First-principles data

| crystal | space group | method | remark | excess enthalpy over a mechanical mixture of Fm-3m CdTe and Fm-3m CdSe [meV per atom] |
|---|---|---|---|---|
| Cd4Te3Se | Pm-3m | PET-OMat-S (machine-learned potential) | doubtful: the cell and its end members may not have kept one structure | 22.76 |